Simulation summary

Crystal	System	Functional	Remark	Eth (thermochemical, 0 K) [eV]
gas-phase ion-pair formation e⁻ + TaCl(OMe) → TaCl⁻ + OCH3⁺ (rearranged) + e⁻	-	PBE0-D3(BJ)//ωB97X-D3(BJ)	not checked against measurements; a ground state's spin is unsure	11.49
the gas-phase dissociative ionization e⁻ + SiF3Br → SiF2Br + F⁺ + 2 e⁻	-	CCSD(T)//ωB97X-D3(BJ)	not checked against measurements	24.22
gas-phase dissociative electron attachment e⁻ + SiCl(OEt) → Si(OEt)⁻ + Cl	-	r2SCAN-D4//ωB97X-D3(BJ)	not checked against measurements	4.01
gas-phase ion-pair formation e⁻ + InH(OiPr) → In(OiPr)⁺ + H⁻ + e⁻	-	B2GP-PLYP-D3(BJ)//ωB97X-D3(BJ)	not checked against measurements	8.49
gas-phase electron-impact dissociative ionization ReO(OH) + e⁻ → OH⁺ + ReO + 2e⁻	-	CCSD(T)//ωB97X-D3(BJ)	not checked against measurements; some of this molecule's thresholds have a large triples correction; a ground state's spin is unsure; lacks the spin-orbit correction	17.89
gas-phase dissociative ionization e⁻ + MoO2Cl(NMe2) → MoOCl(NMe2) + O⁺ + 2 e⁻	-	r2SCAN-D4//ωB97X-D3(BJ)	not checked against measurements; a ground state's spin is unsure	20.53
gas-phase dissociative ionization e⁻ + P(OMe) → P + OCH3⁺ (rearranged) + 2 e⁻	-	B2GP-PLYP-D3(BJ)//ωB97X-D3(BJ)	not checked against measurements	10.44
gas-phase dissociative electron attachment e⁻ + HfCpCl2 → HfCpCl + Cl⁻	-	ωB97M-V//ωB97X-D3(BJ)	not checked against measurements; a ground state's spin is unsure; spin-contaminated	1.59
gas-phase dissociative ionization e⁻ + InH3(PMe3) → InH3 + PMe3⁺ + 2 e⁻	-	ωB97M-V//ωB97X-D3(BJ)	not checked against measurements	8.62
gas-phase dissociative ionization e⁻ + Sr(allyl)2 → Sr(allyl) + allyl⁺ + 2 e⁻	-	B2GP-PLYP-D3(BJ)//ωB97X-D3(BJ)	not checked against measurements	10.40
the gas-phase dissociative electron attachment e⁻ + CoF(CO) → Co(CO) + F⁻	-	B2GP-PLYP-D3(BJ)//ωB97X-D3(BJ)	not checked against measurements	2.45
the gas-phase ion-pair formation e⁻ + Nb(NtBu)(NEt2)2 → Nb(NEt2)2⁺ (rearranged) + NtBu⁻ + e⁻	-	ωB97M-V//ωB97X-D3(BJ)	not checked against measurements	10.54
gas-phase dissociative electron attachment e⁻ + 1-C4F8 → CF3CF2CFCF + F⁻	parent molecule: octafluoro-1-butene	ωB97M-V//ωB97X-D3(BJ)	not checked against measurements	2.16
the gas-phase dissociative electron attachment e⁻ + OsMe → Os⁻ + CH3	-	r2SCAN-D4//ωB97X-D3(BJ)	not checked against measurements	1.53
gas-phase dissociative electron attachment e⁻ + BCl(OiPr) → B(OiPr) + Cl⁻	-	CCSD(T)//ωB97X-D3(BJ)	not checked against measurements	-0.48
gas-phase dissociative ionization e⁻ + Ga(NEt2)2 → Ga(NEt2)⁺ + NEt2 + 2 e⁻	-	ωB97M-V//ωB97X-D3(BJ)	not checked against measurements	8.14
e + MoO2FCl → F + MoO2Cl+ + 2e (dissociative ionization, gas phase)	-	PBE0-D3(BJ)//ωB97X-D3(BJ)	not checked against measurements	14.82
gas-phase dissociative electron attachment e⁻ + BiPh2 → BiPh + Ph⁻	-	B2GP-PLYP-D3(BJ)//ωB97X-D3(BJ)	not checked against measurements	1.26
gas-phase dissociative ionization e⁻ + LaMeCl2 → LaCl2⁺ + CH3 + 2 e⁻	-	CCSD(T)//ωB97X-D3(BJ)	not checked against measurements	8.70
the gas-phase dissociative ionization e⁻ + MoEtCl → MoEt + Cl⁺ + 2 e⁻	-	r2SCAN-D4//ωB97X-D3(BJ)	not checked against measurements	17.43
electron-attachment-induced cleavage of vapor-phase N2H2 into neutral N2H and the atomic hydrogen anion	parent molecule: diazene	r2SCAN-D4//ωB97X-D3(BJ)	not checked against measurements	1.75
the gas-phase dissociative electron attachment e⁻ + SnCl2(NCMe) → SnCl(NCMe)⁻ (as loosely held pieces) + Cl	NCMe: acetonitrile	ωB97M-V//ωB97X-D3(BJ)	not checked against measurements	2.76
the gas-phase ion-pair formation e⁻ + HfMeF → HfF⁺ + CH3⁻ + e⁻	-	B2GP-PLYP-D3(BJ)//ωB97X-D3(BJ)	not checked against measurements; the spin-orbit correction may lower a closed shell slightly too much	10.10
gas-phase dissociative ionization e⁻ + Al(SiMe3)Cl2 → Al(SiMe3)Cl⁺ (rearranged) + Cl + 2 e⁻	-	B2GP-PLYP-D3(BJ)//ωB97X-D3(BJ)	not checked against measurements	10.88